DFT results

## Sr4LaO(BO3)3 (space group Cm)
MPB, on r²SCAN with the gap of HSE06 results
smallest distance between the centers of two waveguides for 532 nm light: 1558 nm

## CdBi2 (space group I4_122)
r²SCAN+rVV10 results
ρ: 8.64 g/cc
E_hull (compound itself excluded from the hull): 67 meV/atom
crystal binding energy relative to isolated atoms: 2.07 eV atom⁻¹
DOS(EF): 0.07 per eV per atom